Calculated properties

O vacancy with added OH near the interface of SiO2 on Si0.75Ge0.25(001) strained to Si, within Si0.75Ge0.25, 0.3 Å from interface no. 1; HISS (remark: one site in one model; shallow levels aren't counted; a lower structure may be missing); stable charge state for EF from EV to EC in Si0.75Ge0.25 1 e